| Crystal | Symmetry | Case | Method | Isomer shift against CaSnO3 or SnO2 (Sn) [mm/s] | Quadrupole splitting (Sn) [mm/s] | Field gradient Vzz (Sn) [×10²¹ V/m²] | Field gradient's asymmetry (Sn) |
|---|---|---|---|---|---|---|---|
| NiIrSn4 | P4/mmm | 119Sn Mössbauer spectrum | DFT-r2SCAN | 1.79 | -0.34 | 3.56 | 0.96 |
| LuIrSn | P-62m | 119Sn Mössbauer spectrum | DFT-r2SCAN | 1.57 | -0.56 | 6.33 | 0.65 |